DFT-LDA gives a (010) slab of PbSSeSn (space group P2₁/m) (thickness t = 6.3 Å) an IP of 4.80 eV.
GGA-PBEsol predicts that a (101) slab of BaLa₂Mg₃ (space group P4/mmm) (thickness t = 11.4 Å) has a near-Fermi-level density of states (DOS, window half-width ≈ 0.2 eV) of 1.231 states/eV per atom.
GGA-PBEsol gives YAg8 (space group I4/mmm) (remark: without LO-TO splitting) a top zone-centre optical mode of 172 cm-1.
HSE06 hybrid DFT gives a neutral vacancy on the S sublattice (next to 2 Cd and 2 Hg) in CdHg₂S₃ (space group I4̄m2) (pure-element reservoirs, 30-atom supercell) (remark: doubtful: it includes the strain energy of another functional's geometry) a formation energy E_f of 2.03 eV.
DFT-LDA predicts that a (110)-oriented slab of Ag₆AuZn₂ (approximately 11 Å thick, indexed in the ordered unit cell, with Cu on the outermost Ag sites) has a near-Fermi-level density of states (DOS, window half-width ≈ 0.2 eV) of 0.255 states/eV per atom.
GGA-PBEsol predicts that a neutral In interstitial in Au3In4Sb2 (space group P3m1) (36-atom cell) has a near-Fermi-level density of states (DOS, window half-width ≈ 0.4 eV) of 0.350 states/eV per atom.
HSE06 hybrid DFT gives a (100) slab of Cl₅Fr₂MoO (space group I4mm) (thickness t = 3.6 Å) an average nearest-neighbor distance ⟨dNN⟩ of 2.504 Å, a film thickness measured between the outermost atomic centers of 3.384 Å and a shortest nearest-neighbor distance of 1.660 Å.
GGA-PBEsol predicts that K substituting for Y in B₆Y (space group Pm3̄m) (1/4 substitution) (remark: doubtful) has an energy of substitution of 1.34 eV.
TASK predicts that O₅SiW (space group C2/c) has a calculated max. energy gap near EF of 3.292 eV and a calculated electronic gap between occupied and empty levels of 3.292 eV.
GGA-PBEsol gives AcLaSe₃TeTl₂ (space group Pm) a ΔHf of -1.30 eV atom⁻¹.
MGGAC gives a (112̄0) slab of BaPtTe (space group P6₃/mmc) (thickness t = 9.2 Å) an E_vac − E_CBM of 3.08 eV.
GGA-PBEsol predicts that S substituting for Se (site 1 of 4) in Cd₃MgSe₂Te₂ (space group P3m1) (1/12 substitution) has an energy of substitution of -0.05 eV.
HSE06 hybrid DFT gives Nb substituting for Ta in a sheet of Se₂Ta (1/12 substitution) (remark: doubtful: a reported test of magnetic order or of stability may not show what is said of it) a calculated electronic gap between occupied and empty levels of 0.105 eV.
GGA-PBEsol gives a (010) slab of Ba₂CI₂N₂ (space group C2/m) (thickness t = 9.5 Å) an E_vac − E_CBM of 1.80 eV.
rVV10 predicts that SeTe₇V₃W (space group Cm) (remark: doubtful: it relaxed to a cell whose proportions differ from the given one's by over 8%) has a near-Fermi-level density of states (DOS, window half-width ≈ 0.4 eV) of 0.473 states/eV per atom, a spin polarisation near the Fermi level of -10.76 % and a highest spin moment of any atom of 1.021 μ_B.
vdW-DF-C09 gives BSb₂Zr₆ (space group P6̄2m) a near-Fermi-level density of states (DOS, window half-width ≈ 0.4 eV) of 0.495 states/eV per atom.